Calculations on Zn substituting for In (4-fold site) in Ba2Mg4In3Ga (C222) (1 in 9) with PBEsol yield a substitution energy of 0.5 eV. With r2SCAN+SOC, we obtain for Cu substituting for Zn in CdHg2ZnS4 (I-42m) (1 in 4) a substitution energy of 1.8 eV. With GAM, we obtain for a gold atom occupying a nickel lattice site (site 2 of 3) in tetragonal Y2Ni4Ge3Si (#115) (substituted fraction x = 1/16) (remark: doubtful: it includes the strain energy of another functional's geometry) a substitution energy of 0.7 eV. Calculations on a gallium atom occupying a mercury lattice site in tetragonal MgCd2HgTe4 (magnesium cadmium mercury telluride) (#121) (substituted fraction x = 1/4) with HSE06 (remark: doubtful: it includes the strain energy of another functional's geometry) yield a substitution energy of 0.6 eV. With HSE06, we obtain for a tantalum atom occupying a molybdenum lattice site in triclinic Ti2WMoC3 (titanium tungsten molybdenum carbide) (#1) (substituted fraction x = 1/4) a substitution energy of -0.8 eV. Calculations on a manganese atom occupying a germanium lattice site in tetragonal WGe2 (tungsten germanide) (#139) (substituted fraction x = 1/18) with OFR2 (remark: doubtful: it includes the strain energy of another functional's geometry) yield a substitution energy of 0.4 eV. Calculations on a silicon atom occupying a germanium lattice site in tetragonal Co2AlGe (cobalt aluminum germanide) (#123) (substituted fraction x = 1/8) with HSE06 yield a substitution energy of -0.9 eV. With r2SCAN+SOC, we obtain for a mercury atom occupying a gold lattice site in tetragonal Sr2AuGa4Ge3 (strontium gold gallium germanide) (#115) (substituted fraction x = 1/4) (remark: doubtful: it includes the strain energy of another functional's geometry) a substitution energy of 0.6 eV.